According to N12, the neutral point defect V_Te (8-fold site) in CsMnTe2 in P-1 (32-atom cell) (remark: doubtful: the moment doesn't fit the electron count, so bands are partly filled on this k-mesh) has a calculated HOMO-LUMO energy gap ΔEHL of 0.000 eV.

According to DFT (PBEsol), the (010) surface of Li3SbO4 in P2/c (12.2 Å film) has an electron affinity (EA) of 4.47 eV.

At the HSEsol level, the (10-10) surface of Sr2PtIn6 in P-3m1 (11.4 Å film) (remark: doubtful: it includes the strain energy of another functional's geometry) shows a γ_surf of 0.61 J m-2.

At the rev-vdW-DF2 level, the point defect Li_Ag (site 1 of 2) in Pt5Ag3 in C2/m (1 in 9) shows a N(E) within ~0.4 eV of EF of 0.921 states/eV per atom.

At the r2SCAN meta-GGA level, the neutral point defect V_Rb in Rb2Ag2ZrSe2Te2 in C2 (36-atom cell) shows an average outward breathing displacement of the defect's nearest neighbours of -0.039 angstrom and a max. displacement of host atoms of 0.392 angstrom.

At the LDA+U level, Ca4NiO6 in R-3c shows a calculated largest energy gap near the Fermi level of 1.602 eV and a calculated HOMO-LUMO energy gap ΔEHL of 1.602 eV.

According to r2SCAN meta-GGA, the SrLaIn(11-20) surface in P63/mmc (11.2 Å film) has a γ_surf of 0.82 J m-2.

At the BEEF-vdW level, the point defect W_Ta in Ta2Co in I4/mcm (1 in 16) shows an energy of substitution of 0.37 eV.

At the r2SCAN meta-GGA level, the (001) surface of LaZrCu in Cmcm (9.9 Å film) shows a mean NN distance of 2.808 angstrom, an extent of the slab's atomic coordinates along the surface normal of 7.717 angstrom and a minimum nearest-neighbour distance of 2.727 angstrom.

At the HSE06 hybrid DFT level, the (10-10) surface of SrLa2Cu6 in P6/mmm (12.8 Å film) shows a N(E) within ~0.2 eV of EF of 0.627 states/eV per atom.

According to HSE06 hybrid DFT, the (11-20) surface of HfTiNi2Si2 in R3m (4.0 Å film) (remark: doubtful: it includes the strain energy of another functional's geometry) has a γ_surf of 2.35 J m-2.

At the DFT (PBEsol) level, the neutral point defect V_Cu in Ti5Cu2Al3 in P-1 (30-atom cell) shows a N(E) within ~0.4 eV of EF of 0.962 states/eV per atom.

According to mBEEF, the point defect W_Ge in HfGeO4 in I41/a (1 in 4) has a total spin magnetic moment of the cell of 2 Bohr magnetons and a largest on-site spin moment of 1.477 Bohr magnetons.

At the HISS level, the (001) surface of BiGaO3 in Pcca (5.0 Å film) shows a calculated bandgap energy of 4.26 eV.

According to HSE06 hybrid DFT, the Nb6Mo5Cu(001) surface in Immm (20.2 Å film) has a vacuum work function of 4.78 eV.

According to DFT-LDA, a neutral S-on-P antisite in Cu3PS4 in P-43m (32-atom cell, from the pure elements) (remark: doubtful: it includes the strain energy of another functional's geometry) has a defect formation energy of 1.62 eV.

At the r2SCAN meta-GGA level, SrCaAu4Al2 in C2/m shows a N(E) within ~0.4 eV of EF of 0.399 states/eV per atom and a ΔH_mix relative to CaAu2Al (P63/mmc) and SrAu2Al (P63/mmc) of 13.77 meV/atom.

According to PET-MAD-S 1.6 (machine-learned potential), Ca2Cu2PAs in P-6m2 has an E_f of -0.97 eV atom⁻¹.

At the HSE06 hybrid DFT level, the ZnO2(110) surface in Pa-3 (8.6 Å film) shows an ionization potential (IP) of 6.38 eV.

At the r2SCAN+D4 level, the CdZn3S2Se2(010) surface in Cm (9.9 Å film) shows an electron affinity (EA) of 3.73 eV.

According to HSE06 hybrid DFT, RuCuAl4 in P4/nbm has a N(E) within ~0.4 eV of EF of 0.338 states/eV per atom.

According to PET-OMat-S (machine-learned potential), the (001) surface of cubic Zr2C in Fd-3m (7.0 Å film) has a γ_surf of 1.49 J m-2.

At the rev-vdW-DF2 level, an isolated sheet of HfZr2TiTe8 in P2/m (2 layers) shows a vacuum work function of 5.09 eV.

At the DFT-LDA level, the point defect Zn_Ti in Ti2Ag in I4/mmm (1 in 18) (remark: doubtful: it includes the strain energy of another functional's geometry) shows an energy of substitution of 0.05 eV.